First-principles data

[r2SCAN ΔSCF on r2SCAN+rVV10 geometries] bare Rh(111), surface Rh atom (bonded to 9 Rh, and to Cl of the adsorbate; level with the adsorbate-free surface's top heavy atom; one of 4 alike) beside intact adsorbed WOCl4, coverage 1.01 per nm² (remark: its lab check passed, but had no case like this; partly dissociated, with a bond stretched by over 18%; at best metastable, as a reacted form is lower): Rh 3d5/2 core-level binding energy (CLBE, Fermi-level reference, aligned to one measured peak) = 306.84 eV, rhodium 3d5/2 core-electron binding energy shift (ΔCEBE) from the same level in the substrate = -0.38 eV, initial-state contribution to the Rh 3d5/2 core-level shift relative to the substrate peak = -0.45 eV, Rh 3d5/2 final-state shift vs. the substrate line = 0.07 eV